Simulation summary

Crystal, System, Functional, Remark, "Common logarithm of the reaction probability per surface collision from the gas phase at 300 °C, layer blocking not included"
reaction Rh(acac)(cod)* → Rh(CH3C(O)CHC(CH2)O)(cod)* + H* on Rh(211) precovered with 11.2 H per nm², "1.78 nm² cell, acac: acetylacetonate, cod: 1,5-cyclooctadiene", harmonic transition-state theory on optB88-vdW//rev-vdW-DF2, "the same calculation in rev-vdW-DF2 missed its lab check on clean surfaces' barriers; any barrier to entering the layer is left out; may be too fast, as any rise to the separated fragments isn't counted", 0.0
reaction AlH3(N(CH3)3)* → AlH3* + N(CH3)3* on Mo(110) precovered with 2.3 acac per nm², "1.75 nm² cell, acac: acetylacetonate", harmonic transition-state theory on rev-vdW-DF2, "this method missed its lab check on clean surfaces' barriers; the layer has a lower arrangement that the search missed; only an estimate, as no saddle converged; may be too fast, as any rise to the separated fragments isn't counted", 0.0
surface reaction Ir(CH2CHCH2)(CO)3_ads → Ir(CH2CCH2)(CO)3_ads + H_ads on Ir(111) with 7.4 × 10¹⁴ cm⁻² of preadsorbed O, 1.61 nm² of surface per periodic cell, harmonic transition-state theory on r2SCAN+rVV10//rev-vdW-DF2, "the same calculation in rev-vdW-DF2 missed its lab check on clean surfaces' barriers; the barrier may be far too high, as the path may not begin at the reactant's lowest pose; may be too fast, as any rise to the separated fragments isn't counted", 0.0
CH3CH2I* → C2H5* + I* on Cp-precovered Ru(0001) (1.9 Cp/nm²), 1.59 nm² of surface per periodic cell, harmonic transition-state theory on optB88-vdW//rev-vdW-DF2, the same calculation in rev-vdW-DF2 missed its lab check on clean surfaces' barriers; any barrier to entering the layer is left out; further bonds break past the saddle, 0.0